Calculated properties

monoclinic As₄Ge₆Si (Cm) / r2SCAN+rVV10 / formation enthalpy -0.01 eV atom⁻¹